- hydrogenated amorphous silicon nitride (SiN:H) with 20% H (modelled as Si44N62H26), reaction Si-H + HF → Si-F + H2 of one molecule with one Si-H bond, at one 1.47 Å bond picked as typical, with the attacked Si bonded to H at 1.47, N at 1.72, N at 1.75 and N at 1.85 Å, and the leaving H to 1 Si: r2SCAN+rVV10 (remark: barely checked against measurements; the glass is a bond-switching model; probably about 0.2 eV too low, to judge by coupled cluster on molecules) barrier height ΔE‡ relative to the infinitely separated molecule and glass 1.20 eV
- glassy Si₂N₂O, reaction Si-O + HBr → Si-Br + H-O of one molecule with one Si-O bond, attack at the Si of one SiO2N2 unit, 1.63 Å bond taken as typical, leaving O shared by 2 Si with a bridging angle of 135°: rev-vdW-DF2 on r2SCAN+rVV10 geometries (remark: barely checked against measurements; a learned potential made the glass; probably about 0.2 eV too low, to judge by coupled cluster on molecules; the highest of 2 saddles) barrier height ΔE‡ relative to the infinitely separated molecule and glass 3.54 eV, E_act with respect to the molecule's most favorable state next to the bond 0.27 eV
- NH₂/NH-terminated amorphous Si₃N₄ (4.3 NH₂/nm², 4.3 NH/nm²), reaction [C5H7O2]* + Mo(NtBu)2(NMe2)2 → NMe2* + [C5H7O2]Mo(NtBu)2(NMe2) (Mo(NtBu)2(NMe2)2 = bis(tert-butylimido)bis(dimethylamido)molybdenum) at a full inhibitor layer of acetylacetone (enol) (bound by Hacac + NH2* → C5H7O2* + NH3; 3.4 per nm²), lateral cell area: 1.16 nm²: optB88-vdW//r2SCAN+rVV10 (remark: not checked against measurements; from a constrained structure, not a true saddle; its edge-sharing tetrahedra may be unusually reactive; one patch of a glass that a learned potential made; the slab has a lower form) transition-state energy relative to the separated reactants 4.48 eV
- pristine Cu(111), reaction [C5HF6O2]* + HfCp(NMe2)3 → NMe2* + [C5HF6O2]Hf(C5H5)(NMe2)2* (HfCp(NMe2)3 = (cyclopentadienyl)tris(dimethylamido)hafnium) at a full inhibitor layer of hexafluoroacetylacetone (enol) (bound by Hhfac → C5HO2F6* + ½ H2; 2.7 per nm²), lateral cell area: 1.48 nm²: rev-vdW-DF2//r2SCAN+rVV10 (remark: not checked against measurements; from a constrained structure, not a true saddle) transition-state energy relative to the separated reactants 1.77 eV, E_TS − E_IS, with the adsorbed state as initial state (IS) 2.30 eV
- amorphous WO₃ with 4.1 OH/nm² (model of the native oxide on W), reaction [C4H9S]* + MoCl5 → Cl* + [C4H9S]MoCl4 at a full inhibitor layer of butanethiol (bound by BuSH + OH* → C4H9S* + H2O; 4.1 per nm²), less one molecule per cell,, lateral cell area: 1.46 nm²: HSE06-D3(BJ)//r2SCAN+rVV10 (remark: not checked against measurements; from a constrained structure, not a true saddle; one patch of a glass that a learned potential made) transition-state energy relative to the separated reactants -0.35 eV, E_TS − E_IS, with the adsorbed state as initial state (IS) 1.18 eV
- amorphous HfO2 with 6.7 OH per nm², reaction [C6H6N]* + HfCp(NMe2)3 → NMe2* + [C6H6N]Hf(C5H5)(NMe2)2 (HfCp(NMe2)3 = (cyclopentadienyl)tris(dimethylamido)hafnium) at a full inhibitor layer of aniline (bound by aniline + OH* → C6H6N* + H2O; 4.2 per nm²), 1.19 nm² cell: rev-vdW-DF2//r2SCAN+rVV10 (remark: not checked against measurements; from a constrained structure, not a true saddle; one patch of a glass that a learned potential made) transition-state energy relative to the separated reactants 2.94 eV, E_TS − E_IS, with the adsorbed state as initial state (IS) 3.59 eV
- hydroxylated monoclinic ZrO2(-111), with 4.5 bridging OH per nm², reaction O-H* + Ru(EtCp)2 → O-Ru(EtCp)* + EtCpH (Ru(EtCp)2 = bis(ethylcyclopentadienyl)ruthenium) at a full inhibitor layer of butylphosphonic acid (bound by BuPO3H2 + OH* → PC4H10O3* + H2O; 4.5 per nm²), 1.33 nm² cell: HSE06-D3(BJ)//r2SCAN+rVV10 (remark: not checked against measurements; from a constrained structure, not a true saddle; the reference layer relaxed to a lower form) transition-state energy relative to the separated reactants 9.53 eV, E_TS − E_IS, with the adsorbed state as initial state (IS) 10.31 eV, shift of the transition-state energy by the inhibitor, inhibited less uninhibited surface, each at its best site 8.74 eV
- 0.25 ML O(hcp)/Ru(0001) in the (2×2) phase, reaction Ru(EtCp)2 → C14H17Ru* + H* (by C-H scission, with the H going to the surface's O; Ru(EtCp)2 = bis(ethylcyclopentadienyl)ruthenium), lateral cell area: 1.01 nm²: optB88-vdW//r2SCAN+rVV10 (remark: r2SCAN+rVV10 missed its lab check on barriers; a higher saddle may lie on the way; the saddle covers only part of the step) transition-state energy relative to the separated reactants -0.71 eV
- dehydrated surface of amorphous SiO₂ bearing strained, exposed Si centers and 1.4 free OH groups per square nanometer, reaction O-H* + HfCl4 → O-HfCl3* + HCl at a full inhibitor layer of aniline (bound by aniline → C6H6N* + H*; 1.4 per nm²), lateral cell area: 1.45 nm²: rev-vdW-DF2//r2SCAN+rVV10 (remark: not checked against measurements; one patch of a glass that a learned potential made; the slab has a lower form) transition-state energy relative to the separated reactants -0.35 eV, E_TS − E_IS, with the adsorbed state as initial state (IS) 0.55 eV, shift of the transition-state energy by the inhibitor, inhibited less uninhibited surface, each at its best site -0.14 eV, reaction energy from the separated reactants to the adsorbed products -0.80 eV, overall reaction energy, separated reactants to separated products -0.37 eV
- hydrogenated amorphous silicon carbonitride (SiCN:H) with 21% H (modelled as Si46N32C26H28), reaction Si-N + HF → Si-F + H-N of one molecule with one Si-N bond, at one 1.73 Å bond picked as typical, with the attacked Si bonded to 2 N and 2 C, and the leaving N to 3 Si at angles of 121° and 122° to the bond: r2SCAN on r2SCAN+rVV10 geometries (remark: barely checked against measurements; the glass is a bond-switching model; this glass's gap and easiest reactions may be those of defects; probably about 0.2 eV too low, to judge by coupled cluster on molecules; the highest of 2 saddles; the attacked bond doesn't fully break) barrier height ΔE‡ relative to the infinitely separated molecule and glass 1.25 eV, E_act with respect to the molecule's most favorable state next to the bond 1.48 eV
- pristine Pt(111), reaction Ru(tmm)(CO)3 → Ru(tmm)(CO)2* + CO* (Ru(tmm)(CO)3 = tricarbonyl(trimethylenemethane)ruthenium) at a full inhibitor layer of ethanol (bound by EtOH → C2H5O* + ½ H2; 4.2 per nm²), less one molecule per cell,, lateral cell area: 1.67 nm²: rev-vdW-DF2//r2SCAN+rVV10 (remark: not checked against measurements; the top may be a constrained point on the way into the layer) transition-state energy relative to the separated reactants 0.53 eV, shift of the transition-state energy by the inhibitor, inhibited less uninhibited surface, each at its best site 3.53 eV
- hydrogenated amorphous silicon carbide (a-SiC:H, 42 at.% H, Si₄₀C₄₄H₆₀ cell), reaction Si-C + NH3 → Si-NH2 + H-C of one molecule with one Si-C bond, arithmetic mean across 3 typical bonds: PBE0-D3(BJ) on r2SCAN+rVV10 geometries (remark: barely checked against measurements; the glass is a bond-switching model; probably about 0.2 eV too low, to judge by coupled cluster on molecules) barrier height ΔE‡ relative to the infinitely separated molecule and glass 3.65 eV, E_act with respect to the molecule's most favorable state next to the bond 3.17 eV